Calculated properties

## Ba2CuO2I (space group R-3m)
the study of doping limits (r2SCAN+rVV10, against HSE06's band edges) results
p-type doping limit relative to the valence band maximum: 0.39 eV
n-type doping limit (E_CBM − E_F): 1.03 eV

## barium zinc arsenide Ba2ZnAs2 (space group #72)
the study of doping limits (r2SCAN+rVV10, against HSE06's band edges) results
p-type doping limit relative to the valence band maximum: -0.37 eV
n-type doping limit (E_CBM − E_F): 0.16 eV

## chalcopyrite copper gallium sulfide (space group #122)
the study of doping limits (r2SCAN, against HSE06's band edges) results
p-type doping limit relative to the valence band maximum: -0.31 eV
n-type doping limit (E_CBM − E_F): 0.72 eV
larger of the doping-limit offsets E_C − E_lim(n) and E_lim(p) − E_V: 0.72 eV

## Rb2Ge2O3 (space group I213)
the study of doping limits (r2SCAN, against HSE06's band edges) results
p-type doping limit relative to the valence band maximum: -0.77 eV
n-type doping limit (E_CBM − E_F): 0.81 eV

## Ba4O3I2 (space group #21)
the study of doping limits (r2SCAN+rVV10, against HSE06's band edges) results
p-type doping limit relative to the valence band maximum: 0.56 eV
n-type doping limit (E_CBM − E_F): -0.34 eV

## thallium scandium sulfide TlScS2 (space group #166)
the study of doping limits (r2SCAN+rVV10, against HSE06's band edges) results
p-type doping limit relative to the valence band maximum: -1.21 eV
n-type doping limit (E_CBM − E_F): 0.30 eV

## lanthanum yttrium selenide LaYSe3 (space group #62)
the study of doping limits (r2SCAN, against HSE06's band edges) results
p-type doping limit relative to the valence band maximum: -0.30 eV
n-type doping limit (E_CBM − E_F): -0.21 eV
larger of the doping-limit offsets E_C − E_lim(n) and E_lim(p) − E_V: -0.21 eV

## potassium cadmium phosphide KCdP (space group #194)
the study of doping limits (r2SCAN, against HSE06's band edges) results
p-type doping limit relative to the valence band maximum: -0.67 eV
n-type doping limit (E_CBM − E_F): -0.71 eV

## Na5IO6 (space group C2/m)
the study of doping limits (r2SCAN+rVV10, against HSE06's band edges) results
p-type doping limit relative to the valence band maximum: 0.71 eV

## rubidium yttrium zinc selenide RbYZnSe3 (space group #63)
the study of doping limits (r2SCAN, against HSE06's band edges) results
p-type doping limit relative to the valence band maximum: -0.13 eV
n-type doping limit (E_CBM − E_F): 0.61 eV

## copper magnesium tantalum oxide Cu3Mg2TaO6 (space group #12)
the study of doping limits (r2SCAN, against HSE06's band edges) results
p-type doping limit relative to the valence band maximum: -0.40 eV
n-type doping limit (E_CBM − E_F): 1.33 eV

## Ca3BN3 (space group #123)
the study of doping limits (r2SCAN, against HSE06's band edges) results
p-type doping limit relative to the valence band maximum: -0.10 eV
n-type doping limit (E_CBM − E_F): -0.82 eV